When the reaction In-O + H2S → In-SH + H-O of one molecule with one In-O bond in glassy InGaZnO₄ (at one 2.23 Å bond picked for a low transition state, with the attacked In bonded to 6 O, and the leaving O to 1 Ga, 2 Zn and 1 In at angles of 95°, 123° and 126° to the bond, before the molecule comes) is calculated with r2SCAN+rVV10 (remark: a learned potential made the glass), the Bader atomic charge Q of the attacked indium centre is 1.93 e and the partial charge (Bader) on the leaving O is -1.30 e.